We ran PBE on FeBiO₃ (space group Pm-3m, #221) (remark: doubtful) and found that its net magnetic moment μ is 0.66 μB per atom. When FeBiO3 (perovskite) is measured, the saturation moment per atom is 0.01 μB (in a saturating field, 5 K, weak ferromagnetism of canted antiferromagnet, epitaxial film, SQUID magnetometry).
We ran PBE on Na4Fe3ZnAs4 (space group Pmm2) (+1% uniaxial strain along [100], other dimensions held) and found that its net magnetic moment μ is 0.67 μB per atom.
When CoTl₃ (space group P4₂/mnm, #136) is calculated with MS2, the net magnetic moment μ is 0.32 μB per atom.
When InScMn₂O₆ (space group P-3m1, #164) (spins alternating (0001) planes) is calculated with PBEsol, the net magnetic moment μ is 0.00 μB per atom.